* monoclinic RbZn(SO4)Cl (P2_1/c): r2SCAN meta-GGA single-crystal elastic constant C46 -4.9 GPa
* monoclinic Ca8Mg2Pt (C2/m): r2SCAN meta-GGA single-crystal elastic constant C11 33.4 GPa, single-crystal elastic constant C12 17.6 GPa, single-crystal elastic constant C13 19.4 GPa, single-crystal elastic constant C22 37.1 GPa, single-crystal elastic constant C23 13.5 GPa, single-crystal elastic constant C33 43.8 GPa